1. NiCoSi (space group P4/nmm), lattice fixed to that of RuCoSi: vdW-DF-C09 density of states within about 0.2 eV of the Fermi level 1.117 states/eV per atom, spin polarisation near the Fermi level -6.21 %, largest spin moment on one atom 0.066 μB
2. ZrCo2Ge3 (space group I4/mmm): r2SCAN lattice constant a 3.915 Å, lattice constant c 23.71 Å, density 7.802 g/cm³, mean distance to the nearest neighbour 2.377 Å, shortest distance from Co to its first shell of neighbours 2.246 Å, longest distance from Co to its first shell of neighbours 2.354 Å
3. CuCd2InSe4 (space group I-42m): PBEsol (remark: without LO-TO splitting) top optical phonon 200 cm-1
4. ordered Ni2Si0.5Ge0.5 (space group Pmn2_1): r2SCAN energy of formation -0.40 eV/atom
5. CuAl3As2S2 (space group P-4m2), lattice fixed to that of CuAl3As2Se2: r2SCAN shear modulus (Hill average) 39.03 GPa, Young's modulus (Hill average) 94.96 GPa, elastic constant C11 122.6 GPa, elastic constant C12 13.53 GPa, elastic constant C13 35.61 GPa
6. MnFe5Pt6 (space group Cmmm): PBEsol (remark: not the ground state) energy of formation -0.20 eV/atom
7. C10Br8N2 (space group P21/c): MS-PBEl (remark: doubtful: it includes the strain energy of another functional's geometry) energy of formation 0.45 eV/atom
8. C5H4N2O2 (space group P2_1/m), pressurized to 1 GPa: DD-r2SCANH theoretical band gap 6.07 eV
9. CI3F3Sn (space group C2/m): r2SCAN+D3(BJ) mean electron mass 1.18 m_e
10. Cs4ZnCdSb2H2 (space group Pm), uniaxial strain ε = +0.5% along [001]: PBEsol0 theoretical smallest direct gap 2.530 eV
11. BaB2GeO6 (space group R-3): SCAN theoretical band gap 4.82 eV
12. Mn2InGe (space group P4/mmm): PBEsol energy of formation 0.10 eV/atom
13. Ga5Al2As4Sb3 (space group R3m): PET-OMAD-S (machine-learned potential) (remark: without LO-TO splitting) top optical phonon 355 cm-1
14. ordered ZnS0.5Se0.5 (space group P3m1): r2SCAN energy of formation -0.90 eV/atom
15. GaSF (space group Amm2): HSE06+D3 theoretical band gap 3.43 eV
16. Cu4Zr2Te5S (space group Cm), +4.5% biaxial strain in the (001) plane: GW (G₀W₀@r2SCAN) theoretical band gap 0.74 eV